{"formula": "aluminum nitride (AlN)", "case": "vacancy-H pair (Va_N–Hᵢ), charge +1, spin 1/2, about C1 symmetry, nucleus: Al with 1 H at 1.79 Å and 3 N at 1.84 to 1.85 Å, 3.43 Å from the atom with the most spin", "xc": "HSE06", "remark": "this charge is never the stable one; the isotropic part lacks core polarization", "principal ²⁷Al hyperfine coupling of smallest magnitude [MHz]": 25.9, "principal ²⁷Al hyperfine coupling of second-largest magnitude [MHz]": 26.2, "largest-magnitude principal component of A(²⁷Al) [MHz]": 38.3}
{"formula": "α-alumina", "case": "Mg-H pair (Mg_Al–Hᵢ), charge -1, spin 1/2, about C3 symmetry, nucleus: Al with 6 O at 1.88 to 1.97 Å and 1 H at 1.91 Å, 1.91 Å from the atom with the most spin", "xc": "HSE06", "remark": "this charge is never the stable one; the isotropic part lacks core polarization", "principal ²⁷Al hyperfine coupling of smallest magnitude [MHz]": -22.7, "principal ²⁷Al hyperfine coupling of second-largest magnitude [MHz]": -32.3, "largest-magnitude principal component of A(²⁷Al) [MHz]": -32.3}
{"formula": "rutile (titanium dioxide)", "case": "substitutional Al impurity at the Ti site, charge +1, spin 1, about Cs symmetry, nucleus: Al with 6 O at 1.87 to 1.95 Å, part of the defect, 1.95 Å from the atom with the most spin", "xc": "HSE06", "remark": "the isotropic part lacks core polarization", "principal ²⁷Al hyperfine coupling of smallest magnitude [MHz]": -18.3, "principal ²⁷Al hyperfine coupling of second-largest magnitude [MHz]": -19.2, "largest-magnitude principal component of A(²⁷Al) [MHz]": -20.5}
{"formula": "c-indium oxide", "case": "substitutional Al impurity at the In site, charge +1, spin 1/2, on the In site with 6 O at a mean 2.19 Å, about C2 symmetry, nucleus: Al with 6 O at 1.93 to 2.00 Å, part of the defect, 1.93 Å from the atom with the most spin", "xc": "HSE06", "remark": "the isotropic part lacks core polarization", "principal ²⁷Al hyperfine coupling of smallest magnitude [MHz]": -29.9, "principal ²⁷Al hyperfine coupling of second-largest magnitude [MHz]": -30.7, "largest-magnitude principal component of A(²⁷Al) [MHz]": -31.9}